Computed values

GGA-PBEsol predicts that Ge1 Se1 Sn1 Te1 (R3m, No. 160) ((10-10) biaxial strain, ε<sub>∥</sub> = +2%, ε<sub>⊥</sub> = 0) (remark: doubtful: the gap is so narrow that the bands may be inverted) has an average electron effective mass of 0.18 m_e.
GGA-PBEsol predicts that orthorhombic Ta<sub>3</sub>N<sub>5</sub> has an average electron effective mass of 0.39 m_e.
r²SCAN gives C3 In1 N6 Y1 (Cm, No. 8) an average electron effective mass of 1.23 m_e.
r²SCAN predicts that AgTaO3 (C2/m) (at 6 GPa) has an average electron effective mass of 0.52 m_e.
r²SCAN+D3(BJ) gives Bi2 O4 Sr1 (C2/m, No. 12) (at 1 GPa) an average electron effective mass of 0.45 m_e.
GGA-PBEsol gives ZnBr3 (C2) (on the lattice of CdBr3) (remark: doubtful) an average electron effective mass of 1.91 m_e.
MGGAC predicts that CH<sub>7</sub>Al<sub>3</sub>O (P-1, No. 2) (same cell size and shape as CH<sub>7</sub>Ga<sub>3</sub>O) has an average electron effective mass of 1.57 m_e.
SG4 gives 36H-SiC (ε<sub>biax</sub> = -1.5% in the (0001) plane) an average electron effective mass of 0.51 m_e. In the lab, unstrained SiC (α, wurtzite, P63mc) shows an electron mass of 0.6 m_e.
GGA-PBEsol gives Cd2 Mg1 S2 Se4 Zn3 (Cm, No. 8) an average electron effective mass of 0.12 m_e.
LDA predicts that BaHfAs2O8 (P-3m1) has an average electron effective mass of 0.48 m_e.
GGA-PBEsol gives Ba2ScNbO6 (Amm2) (-4.5% biaxial strain in the (010) plane) (remark: doubtful) an average electron effective mass of 0.82 m_e.
r²SCAN predicts that Ge2 O8 Ti1 Zr1 (I-4, No. 82) (ε<sub>biax</sub> = +1.2% in the (001) plane) (remark: doubtful) has an average electron effective mass of 8.19 m_e.
GGA-PBEsol gives C3 In1 Lu1 N6 (R3, No. 146) an average electron effective mass of 0.78 m_e.
GGA-PBEsol gives Na2 Nb1 O4 Tl1 (I-42m, No. 121) (ε<sub>biax</sub> = -1% in the (110) plane) an average electron effective mass of 0.64 m_e.
LDA gives As1 In1 Mg1 Se1 (R3m, No. 160) an average electron effective mass of 0.05 m_e.
r²SCAN predicts that O8 Sn3 Ti1 (Immm, No. 71) has an average electron effective mass of 1.22 m_e.
r²SCAN+D3(BJ) predicts that C<sub>9</sub>H<sub>5</sub>N (P-1, No. 2) ((010) biaxial strain, ε<sub>∥</sub> = +3%, ε<sub>⊥</sub> = 0) has an average electron effective mass of 2.41 m_e.
GGA-PBEsol gives Al4CO4 (Cmc21) (+6.75% shear strain between [010] and [100]) an average electron effective mass of 0.38 m_e.
r²SCAN gives O8 P2 Zn3 (P-1, No. 2) ([010] axis strained by -2.25%, remaining dimensions unchanged) an average electron effective mass of 0.43 m_e.
rev-vdW-DF2 predicts that PO2 (P21/c) has an average electron effective mass of 0.87 m_e.
HSE gives Po1 Zn1 (P6<sub>3</sub>mc, No. 186) an average electron effective mass of 0.03 m_e.
r²SCAN gives Cs4 O4 Ru1 (C2/m, No. 12) an average electron effective mass of 3.66 m_e.
r²SCAN gives As1 Ba1 Rb1 (P-62m, No. 189) an average electron effective mass of 0.22 m_e.
HSE gives B2PAs (I-42d) (+0.8% uniaxial strain along [001]) an average electron effective mass of 0.29 m_e.